First-principles data

[r2SCAN+rVV10] Pbcn-Hf0.5Zr0.5O2 (101) surface, with water at a chemical potential of -1.5 eV from a free molecule's energy at 0 K, lowest termination found (remark: not checked against measurements): water areal density = 4.9 H2O per nm²
[r2SCAN+rVV10] (10-11) surface of hexagonal (P-3m1) La2O3, with water at a chemical potential of -1.0 eV from a free molecule's energy at 0 K, lowest termination found (remark: not checked against measurements): water areal density = 9.1 H2O per nm²